DFT results

PBEsol on rescaled r²SCAN geometries predicts that brittle cleavage along a (111) sheet of N solutes occupying Si lattice sites in cubic Si [Fd-3m, No. 227] (nitrogen sheet concentration 1.95/nm², equivalent to 1 in every 4 primitive planar cells, neutral supercell, split at an interlayer distance of 2.36 Å) (remark: not checked against measurements; may be of another magnetic state) has a rigid ΔW_sep per N atom (doped minus pure crystal) of -0.46 eV, a maximum traction under rigid separation (estimated at the r2SCAN peak-traction opening) of 22.9 GPa and a relative change in peak traction compared with the pure crystal, estimated at the r2SCAN peak opening of 7.1 %.